Simulation summary

Q: What does DFT (r2SCAN) give for orthorhombic YAsTe (Pnma)?
A: The n at 193 nm is 1.418 and the Im(ñ) at 193 nm is 2.209.